r²SCAN predicts that orthorhombic SrB2C4 [Amm2] has a formation energy per atom of -0.30 eV atom⁻¹.

r²SCAN predicts that Li6AlMoO7F [F-43m] has a shear modulus G of 108 GPa and an elastic modulus (E) of 268 GPa.